PBEsol+DMFT gives VO (P4/nmm) a maximum dynamically screened moment of a d shell in the paramagnetic state of 0.566 Bohr magnetons, a max. d-shell μ_inst of 1.810 Bohr magnetons and a QP mass enhancement of 1.894.
PBEsol+DMFT predicts that nickel rhenium oxide (NiRe2O8) (P-3m1) (+3% biaxial strain in the (0001) plane, other dimensions held) has a maximum dynamically screened moment of a d shell in the paramagnetic state of 1.841 Bohr magnetons and a max. d-shell μ_inst of 1.895 Bohr magnetons.
PBEsol+DMFT gives SrPd2Sn2 (I4/mmm) a maximum dynamically screened moment of a d shell in the paramagnetic state of 0.007 Bohr magnetons, a max. d-shell μ_inst of 0.643 Bohr magnetons and a QP mass enhancement of 1.008.
PBEsol+DMFT gives nickel selenide (NiSe2) (P-3m1) (+1.2% biaxial strain in the (0001) plane) a maximum dynamically screened moment of a d shell in the paramagnetic state of 0.083 Bohr magnetons, a max. d-shell μ_inst of 1.083 Bohr magnetons and a QP mass enhancement of 1.159.
PBEsol+DMFT gives RuIr3 intermetallic (Fmmm) a maximum dynamically screened moment of a d shell in the paramagnetic state of 0.112 Bohr magnetons, a max. d-shell μ_inst of 1.558 Bohr magnetons and a QP mass enhancement of 1.059.
PBEsol+DMFT predicts that D022 Pd3Ta (I4/mmm) has a maximum dynamically screened moment of a d shell in the paramagnetic state of 0.019 Bohr magnetons, a max. d-shell μ_inst of 0.771 Bohr magnetons and a QP mass enhancement of 1.014.
PBEsol+DMFT gives CrCo5 intermetallic (Cmmm) a maximum dynamically screened moment of a d shell in the paramagnetic state of 0.425 Bohr magnetons, a max. d-shell μ_inst of 2.085 Bohr magnetons and a QP mass enhancement of 1.687.
PBEsol+DMFT gives scandium niobium oxide (Sc5Nb2O12) (C2/m) a maximum dynamically screened moment of a d shell in the paramagnetic state of 0.032 Bohr magnetons, a max. d-shell μ_inst of 1.411 Bohr magnetons and a QP mass enhancement of 1.105.
PBEsol+DMFT gives AgNi2Ga intermetallic (P4/mmm) a maximum dynamically screened moment of a d shell in the paramagnetic state of 0.059 Bohr magnetons, a max. d-shell μ_inst of 0.982 Bohr magnetons and a QP mass enhancement of 1.398.
PBEsol+DMFT gives Pb2IrRhN2 (Pmmm) a maximum dynamically screened moment of a d shell in the paramagnetic state of 0.064 Bohr magnetons, a max. d-shell μ_inst of 1.224 Bohr magnetons and a QP mass enhancement of 1.035.
PBEsol+DMFT predicts that barium copper oxide (BaCu3O4) (Cmmm) has a maximum dynamically screened moment of a d shell in the paramagnetic state of 0.459 Bohr magnetons, a max. d-shell μ_inst of 0.909 Bohr magnetons and a QP mass enhancement of 3.131.
PBEsol+DMFT predicts that V3Al (P4/mmm) has a maximum dynamically screened moment of a d shell in the paramagnetic state of 0.245 Bohr magnetons, a max. d-shell μ_inst of 1.931 Bohr magnetons and a QP mass enhancement of 1.294.
PBEsol+DMFT gives monoclinic NbAlO4 (C2/m) (+1% biaxial strain in the (001) plane) a maximum dynamically screened moment of a d shell in the paramagnetic state of 0.056 Bohr magnetons and a max. d-shell μ_inst of 1.371 Bohr magnetons.
PBEsol+DMFT gives HfTiGaC (P-3m1) a maximum dynamically screened moment of a d shell in the paramagnetic state of 0.084 Bohr magnetons, a max. d-shell μ_inst of 1.550 Bohr magnetons and a QP mass enhancement of 1.067.
PBEsol+DMFT predicts that AlB2-type MnB2 (+2.25% shear strain between [0001] and [11-20]) has a maximum dynamically screened moment of a d shell in the paramagnetic state of 1.809 Bohr magnetons and a max. d-shell μ_inst of 2.496 Bohr magnetons.
PBEsol+DMFT predicts that niobium vanadium oxide (NbVO5) (Ama2) (+3.6% biaxial strain in the (001) plane) has a maximum dynamically screened moment of a d shell in the paramagnetic state of 0.031 Bohr magnetons and a max. d-shell μ_inst of 1.382 Bohr magnetons.